First-principles data

[DFT (PBE)] antimony sulfide (Sb₂S₃), ultrathin sheet: ionization potential (IP) = 5.49 eV
[DFT (PBEsol)] Ge₂S₃Se, ultrathin sheet (remark: doubtful): ionization potential (IP) = 5.82 eV
[HSE06@PBE] WS2, sheet: ionization potential (IP) = 5.88 eV
[DFT-LDA] In₄TeSeS₂, ultrathin sheet (remark: doubtful): ionization potential (IP) = 5.68 eV
[DFT (PBE)] WMoS₂Se₂, ultrathin sheet: ionization potential (IP) = 5.46 eV
[r2SCAN meta-GGA] Hf₃Zr₂S₁₀, ultrathin sheet, uniaxially strained by +1% along a shortest lattice vector: ionization potential (IP) = 6.75 eV
[r2SCAN meta-GGA] HgPSe2S, sheet: ionization potential (IP) = 6.06 eV
[r2SCAN meta-GGA] ScTeCl, ultrathin sheet, uniaxial strain εyy = +3.6%, y in-plane and ⊥ shortest lattice vector: ionization potential (IP) = 7.27 eV
[HSE06 hybrid DFT] germanium selenide (GeSe), ultrathin sheet, ε_biax = -1.5% in plane: ionization potential (IP) = 4.14 eV
[DFT (PBEsol)] WMoSe₄, ultrathin sheet, ε_biax = +2% in plane: ionization potential (IP) = 5.34 eV
[r2SCAN meta-GGA] PbHgSe₂, ultrathin sheet, ε_biax = +1.5% in plane (remark: doubtful): ionization potential (IP) = 6.28 eV
[DFT (PBEsol)] gallium(II) sulfide (GaS), ultrathin sheet, uniaxial strain εyy = -0.75%, y in-plane and ⊥ shortest lattice vector: ionization potential (IP) = 6.27 eV
[DFT-LDA] MgP2SnS6, sheet: ionization potential (IP) = 5.77 eV
[DFT (PBEsol)] SbNbC2, sheet, -1.2% uniaxial strain in its plane, at right angles to a shortest lattice vector (remark: doubtful): ionization potential (IP) = 5.88 eV
[optB88-vdW] Al2SeS, sheet: ionization potential (IP) = 6.26 eV
[DFT-LDA] Sn₂SSe₃, ultrathin sheet (remark: doubtful): ionization potential (IP) = 6.29 eV
[HSEsol] Ge2SSe, sheet: ionization potential (IP) = 4.64 eV
[DFT (PBEsol)] HfSeTe, sheet (remark: doubtful): ionization potential (IP) = 5.44 eV
[r2SCAN meta-GGA] Ga₂SeS, ultrathin sheet (remark: doubtful): ionization potential (IP) = 6.45 eV
[LAK] Sc2Pb2S5, sheet: ionization potential (IP) = 6.77 eV
[r2SCAN meta-GGA] tungsten diselenide (WSe₂), ultrathin sheet, ε_biax = +0.5% in plane: ionization potential (IP) = 5.36 eV
[DFT (PBEsol)] indium(III) chloride (InCl₃), ultrathin sheet: ionization potential (IP) = 8.13 eV
[DFT (PBE)] Hg₂ClBr₃, ultrathin sheet: ionization potential (IP) = 7.29 eV
[PBE+D3] BiSb₃S₆, ultrathin sheet (remark: doubtful): ionization potential (IP) = 5.43 eV
[HSE06 hybrid DFT] InGaSe₂, ultrathin sheet, ε_biax = +2% in plane (remark: doubtful): ionization potential (IP) = 6.41 eV
[optB86b-vdW] MoSSe, ultrathin sheet: ionization potential (IP) = 5.74 eV
[r2SCAN meta-GGA] Mo₂SSe₃, ultrathin sheet, ε_biax = -0.8% in plane (remark: doubtful): ionization potential (IP) = 5.81 eV
[vdW-DF-cx] Pt₄Tl₂Bi₃Cl₃, ultrathin sheet (remark: doubtful): ionization potential (IP) = 5.20 eV
[r2SCAN meta-GGA] WSSe, ultrathin sheet, ε_biax = -0.8% in plane (remark: doubtful): ionization potential (IP) = 5.99 eV
[DFT (PBE)] MoO3, sheet, +0.75% biaxial strain in its plane: ionization potential (IP) = 8.53 eV
[DFT (PBE)] SnPb3S2Se2, sheet (remark: doubtful): ionization potential (IP) = 4.42 eV
[DFT (PBEsol)] Hf₄S₅Se₃, ultrathin sheet: ionization potential (IP) = 5.90 eV